First-principles data

Calculations on Hf2 N3 Sc1 (P-3m1) with PBEsol (remark: without LO-TO splitting) yield a top zone-centre optical mode of 541 cm-1. With rigid-ion Morse (force field), we obtain for Ge1 Mg2 O6 Si1 (P21/c) (remark: without LO-TO splitting) a top zone-centre optical mode of 932 cm-1. With PBEsol, we obtain for As2 Bi2 Hf3 Zr1 (P3m1) (remark: without LO-TO splitting) a top zone-centre optical mode of 261 cm-1. Calculations on Al2 In3 P1 Sb4 (Cm) with PBEsol (remark: without LO-TO splitting) yield a top zone-centre optical mode of 389 cm-1.